vertically stacked bilayer of SnSSe over HfSe₂ (SnSSe ordered Se-Sn-S from below) at the midway point between AbC AbC and AbC BcA stacking, site order bottom to top, uppercase = anion, coherently strained layers by r2SCAN+rVV10 (remark: not checked against measurements) -> stacking energy relative to AbC AbC 19.83 meV per unit cell, van der Waals gap (distance between facing atomic planes) 3.287 angstrom, dipole potential step (upper vacuum relative to lower vacuum) -309.4 mV
bilayer of BiTeI (I-Bi-Te from the bottom) on BiTeI (Te-Bi-I from the bottom) in AbC CaB stacking, anion positions in capital letters, lowest atomic plane first by HSE06-D3(BJ) on r2SCAN+rVV10 geometries (remark: not checked against measurements; sensitive to the layer spacing, which this method didn't relax) -> stacking energy relative to AbC AbC 121.21 meV per unit cell
ZrSSe-on-SnSe₂ heterobilayer at a fractional upper-layer shift of 5/6 of the long unit-cell diagonal from the AbC CaB registry, ZrSSe ordered S-Zr-Se bottom to top, upper-case anion and lower-case cation sites, lettered from below, strained to a common lattice, AbC AbC located at 1/3 by r2SCAN+rVV10 (remark: not checked against measurements) -> stacking energy relative to AbC AbC 48.95 meV per unit cell, van der Waals gap (distance between facing atomic planes) 3.453 angstrom, dipole potential step (upper vacuum relative to lower vacuum) -142.8 mV
vertically stacked bilayer of ZrSSe over ZrS₂ (ZrSSe ordered Se-Zr-S from below) at the midway point between AbC AbC and AbC BcA stacking, site order bottom to top, uppercase = anion, coherently strained layers by HSE06-D3(BJ) on r2SCAN+rVV10 geometries (remark: not checked against measurements; sensitive to the layer spacing, which this method didn't relax) -> stacking energy relative to AbC AbC 39.85 meV per unit cell
a bilayer of ZrSSe (S-Zr-Se from the bottom) on HfSe2 with its upper layer shifted 7/12 of the cell's long diagonal from AbC CaB stacking, sites lettered from the bottom, anions in capitals, strained to a common lattice, AbC AbC is at 1/3 by r2SCAN+rVV10 (remark: not checked against measurements) -> stacking energy relative to AbC AbC 26.39 meV per unit cell, van der Waals gap (distance between facing atomic planes) 3.221 angstrom, dipole potential step (upper vacuum relative to lower vacuum) -110.1 mV
vertically stacked bilayer of PtSSe over HfS₂ (PtSSe ordered S-Pt-Se from below) at the midway point between AbC AbC and AbC BcA stacking, site order bottom to top, uppercase = anion, coherently strained layers by rev-vdW-DF2 (remark: not checked against measurements; sensitive to the choice of valence shells) -> stacking energy relative to AbC AbC 33.60 meV per unit cell, van der Waals gap (distance between facing atomic planes) 3.028 angstrom
parallel bilayer of CdI2-type ZnBr2 on PtSe2 in AbC CaB stacking, site order bottom to top, uppercase = anion, coherently strained layers by r2SCAN+rVV10 (remark: not checked against measurements) -> stacking energy relative to AbC AbC 61.91 meV per unit cell, van der Waals gap (distance between facing atomic planes) 3.866 angstrom, dipole potential step (upper vacuum relative to lower vacuum) 82.1 mV
parallel bilayer of CdI2-type CaCl2 midway between AbC AbC and AbC BcA stacking, anion positions in capital letters, lowest atomic plane first by r2SCAN+rVV10 (remark: not checked against measurements) -> stacking energy relative to AbC AbC 9.80 meV per unit cell, van der Waals gap (distance between facing atomic planes) 3.093 angstrom
SnSSe (S-Sn-Se upward) on SnSe₂, AbC CaB stacked heterobilayer, site order bottom to top, uppercase = anion, coherently strained layers by HSE06-D3(BJ) on r2SCAN+rVV10 geometries (remark: not checked against measurements; sensitive to the layer spacing, which this method didn't relax) -> stacking energy relative to AbC AbC 134.67 meV per unit cell
a bilayer of HfSSe (S-Hf-Se from the bottom) on SnS2 in AbC CaB stacking, sites lettered from the bottom, anions in capitals, strained to a common lattice by HSE06-D3(BJ) on r2SCAN+rVV10 geometries (remark: not checked against measurements; sensitive to the layer spacing, which this method didn't relax) -> stacking energy relative to AbC AbC 115.45 meV per unit cell
parallel bilayer of CdI2-type ZnBr2 on SnSe2 midway between AbC AbC and AbC BcA stacking, site order bottom to top, uppercase = anion, coherently strained layers by rev-vdW-DF2 (remark: not checked against measurements; sensitive to the choice of valence shells) -> stacking energy relative to AbC AbC 16.95 meV per unit cell, van der Waals gap (distance between facing atomic planes) 3.312 angstrom
ZrS₂-supported SnSSe layer (S-Sn-Se bottom to top) in AbC BcA registry, site order bottom to top, uppercase = anion, coherently strained layers by HSE06-D3(BJ) on r2SCAN+rVV10 geometries (remark: not checked against measurements; sensitive to the layer spacing, which this method didn't relax) -> stacking energy relative to AbC AbC 22.85 meV per unit cell
a bilayer of PtSSe (S-Pt-Se from the bottom) on PtSe2 midway between AbC AbC and AbC BcA stacking, sites lettered from the bottom, anions in capitals, strained to a common lattice by HSE06-D3(BJ) on r2SCAN+rVV10 geometries (remark: not checked against measurements; sensitive to the layer spacing, which this method didn't relax) -> stacking energy relative to AbC AbC 95.50 meV per unit cell
PtSSe-on-PtS₂ heterobilayer at a fractional upper-layer shift of 7/12 of the long unit-cell diagonal from the AbC CaB registry, PtSSe ordered S-Pt-Se bottom to top, upper-case anion and lower-case cation sites, lettered from below, strained to a common lattice, AbC AbC located at 1/3 by r2SCAN+rVV10 (remark: not checked against measurements) -> stacking energy relative to AbC AbC 38.33 meV per unit cell, van der Waals gap (distance between facing atomic planes) 3.069 angstrom, dipole potential step (upper vacuum relative to lower vacuum) 713.3 mV
HfSSe-on-ZrS₂ heterobilayer at a fractional upper-layer shift of 7/12 of the long unit-cell diagonal from the AbC CaB registry, HfSSe ordered Se-Hf-S bottom to top, upper-case anion and lower-case cation sites, lettered from below, strained to a common lattice, AbC AbC located at 1/3 by r2SCAN+rVV10 (remark: not checked against measurements) -> stacking energy relative to AbC AbC 25.64 meV per unit cell, van der Waals gap (distance between facing atomic planes) 3.227 angstrom, dipole potential step (upper vacuum relative to lower vacuum) 83.6 mV
bilayer ZnBr₂ with CdI₂-type layers in parallel AbC BcA registry, anion positions in capital letters, lowest atomic plane first by optB86b-vdW (remark: not checked against measurements; sensitive to the choice of valence shells) -> stacking energy relative to AbC AbC 2.46 meV per unit cell, van der Waals gap (distance between facing atomic planes) 3.265 angstrom
a parallel bilayer of MgBr2 in AbC CaB stacking, sites lettered from the bottom, anions in capitals by r2SCAN+rVV10 (remark: not checked against measurements) -> stacking energy relative to AbC AbC 51.21 meV per unit cell, van der Waals gap (distance between facing atomic planes) 3.905 angstrom
parallel bilayer of CdI2 midway between AbC AbC and AbC BcA stacking, anion positions in capital letters, lowest atomic plane first by HSE06-D3(BJ) on r2SCAN+rVV10 geometries (remark: not checked against measurements; sensitive to the layer spacing, which this method didn't relax) -> stacking energy relative to AbC AbC 24.95 meV per unit cell
parallel bilayer of CdI2-type CaBr2 in AbC CaB stacking, anion positions in capital letters, lowest atomic plane first by optB86b-vdW (remark: not checked against measurements; sensitive to the choice of valence shells) -> stacking energy relative to AbC AbC 67.21 meV per unit cell, van der Waals gap (distance between facing atomic planes) 3.826 angstrom
a parallel bilayer of CdI2-type ZnBr2 on ZrS2 midway between AbC AbC and AbC BcA stacking, sites lettered from the bottom, anions in capitals, strained to a common lattice by HSE06-D3(BJ) on r2SCAN+rVV10 geometries (remark: not checked against measurements; sensitive to the layer spacing, which this method didn't relax) -> stacking energy relative to AbC AbC 22.51 meV per unit cell